Computed values

Sr3In2Ga4 (C2/m) | DFT-r2SCAN | second-order elastic constant C<sub>46</sub> -7.3 GPa
VPd<sub>6</sub>Sb (P4/mmm, no. 123) | DFT-r2SCAN | free-carrier plasma frequency 3.01 eV | rms band velocity at the Fermi level 3.08 ×10⁵ m/s | interconnect figure of merit ρλ 18.4 ×10⁻¹⁶ Ω m² | ħω_p,min 2.96 eV | ħω_p (max) 3.10 eV | product of resistivity and electron mean free path along the most favourable axis 18.1 ×10⁻¹⁶ Ω m²
BaSc<sub>2</sub>Pd<sub>9</sub> (R-3m, no. 166) | DFT-r2SCAN | V/N 18 Å^3/atom
Th<sub>2</sub>AmAs<sub>3</sub> (Immm, no. 71) | r2SCAN+rVV10 | magnitude of the spin contribution to the americium magnetic moment in the presence of SOC 6.07 μB
La<sub>2</sub>Mg<sub>4</sub>CoPt (Amm2, no. 38) | DFT-r2SCAN | magnitude of the spin contribution to the cobalt magnetic moment in the presence of SOC 1.64 μB | total spin moment (SOC included) 1.29 μB per formula unit
C9H10ClF2NPd (P-1) | r2SCAN+rVV10 | average atomic basin volume of nitrogen from Bader analysis 8.0 Å3 | average atomic basin volume of hydrogen from Bader analysis 6.4 Å3 | average atomic basin volume of palladium from Bader analysis 20.6 Å3 | average atomic basin volume of carbon from Bader analysis 9.2 Å3 | average atomic basin volume of chlorine from Bader analysis 28.1 Å3 | average atomic basin volume of fluorine from Bader analysis 15.5 Å3
HfCrRuGa (F-43m, no. 216) | DFT-r2SCAN | DOS at the Fermi level (SOC included) 0.02 per eV per atom
Sc<sub>7</sub>In<sub>3</sub> (Immm, no. 71) | DFT-r2SCAN | G 43.5 GPa | Young's modulus E 108 GPa | Poisson's coefficient ν 0.24 | ρ 4.72 g/cm3 | bulk modulus of elasticity 68.7 GPa | universal elastic anisotropy (A<sub>U</sub>) 0.29
Rh8Ir (I4/mmm) | DFT-r2SCAN | second-order elastic constant C<sub>11</sub> 545 GPa | second-order elastic constant C<sub>12</sub> 130 GPa | second-order elastic constant C<sub>13</sub> 206 GPa | second-order elastic constant C<sub>33</sub> 470 GPa | second-order elastic constant C<sub>44</sub> 207 GPa | second-order elastic constant C<sub>66</sub> 131 GPa
Ba<sub>3</sub>Te<sub>2</sub>O<sub>9</sub> (R-3c, no. 167) | r2SCAN + spin-orbit coupling | magnitude of the valence-band spin splitting 0.00 meV | spin-splitting coefficient α<sub>VB</sub> 0.00 eV Å | spin-splitting energy ΔE (CB) 0.00 meV | SOC-induced spin-splitting parameter α (conduction band) 0.00 eV Å
C<sub>8</sub>H<sub>20</sub>N<sub>2</sub>O<sub>10</sub> (P2<sub>1</sub>/c, no. 14) | r2SCAN+rVV10 | electron DOS effective mass 23 m0 | N<sub>C</sub> (300 K) 2.7e+21 cm⁻³ | gap to the next-higher conduction band 0.00 eV | hole effective mass m<sub>p</sub>* 19 m0 | hole density-of-states effective mass 15 m0 | effective density of states in the valence band at room temperature 1.5e+21 cm⁻³
YCuS<sub>2</sub> (P2/m, no. 10) | r2SCAN shifted to the HSE06 gap | computed offset of the absorption onset above the band gap 0.41 eV | direct absorption onset at α = 10 μm⁻¹ 2.84 eV | direct contribution to the absorption coefficient at 589 nm 0.00 per μm | ideal solar cell efficiency for a 0.5 μm thick absorber with direct absorption only 9.8 %
LaMg2Cu2Ge2 (R-3m) | DFT-r2SCAN | position of the reflectivity dip 550 nm | reflectivity at the dip wavelength 39 %
Cs5Cd2Tl11 (Amm2) | DFT-r2SCAN | incompressibility 13 GPa
Ag(C<sub>8</sub>H<sub>6</sub>ON<sub>4</sub>S)(PF<sub>6</sub>) (Cm, no. 8) | r2SCAN+rVV10 | electric field gradient V<sub>zz</sub> at Ag 16.0 ×10²¹ V/m² | asymmetry parameter of the electric field gradient at Ag 0.23 | electric field gradient V<sub>zz</sub> at P -0.99 ×10²¹ V/m² | asymmetry parameter of the electric field gradient at P 0.16 | electric field gradient V<sub>zz</sub> at O 16.0 ×10²¹ V/m² | asymmetry parameter of the electric field gradient at O 0.13
La<sub>3</sub>Pd<sub>9</sub>PtB<sub>2</sub> (P-3m1, no. 164) | DFT-r2SCAN | imaginary part of the interband dielectric function at 0.5 eV 53 | imaginary part of the interband dielectric function at 0.75 eV 46 | imaginary part of the interband dielectric function at 1 eV 31 | imaginary part of the interband dielectric function at 1.25 eV 27 | imaginary part of the interband dielectric function at 1.5 eV 25 | imaginary part of the interband dielectric function at 2 eV 17
Y<sub>3</sub>MgRh<sub>3</sub>Zn<sub>2</sub> (Amm2, no. 38) | DFT-r2SCAN | incompressibility 100 GPa
Na<sub>3</sub>Pu<sub>2</sub>SnS<sub>6</sub> (C2/m, no. 12) | DFT-r2SCAN | V/N 24 Å^3/atom
Ag14Mn2Se9 (P-3) | DFT-r2SCAN | formation energy from the elements -0.2 eV atom⁻¹
Sc<sub>2</sub>Ir<sub>5</sub>AlSi<sub>2</sub> (P4/mbm, no. 127) | DFT-r2SCAN | V/N 15 Å^3/atom
VWMo<sub>14</sub> (Cmmm, no. 65) | DFT-r2SCAN | V/N 16 Å^3/atom
Li2VI4 (Cmmm) | r2SCAN+U+rVV10 | average spin moment per V atom including induced moments 3 μB
Al<sub>8</sub>C<sub>3</sub>N<sub>4</sub> (R-3m, no. 166) | DFT-r2SCAN | volume-normalized absorption cross section of a small nanosphere in water (400–700 nm) 1.3 μm²/μm³ | volume-normalized absorption cross section of a small nanosphere in water (700–1350 nm) 3.2 μm²/μm³
Ba<sub>8</sub>IrF<sub>2</sub> (C2/m, no. 12) | r2SCAN+rVV10 | J<sub>s</sub> 0.031 T | degree of spin polarisation at the Fermi energy 9 %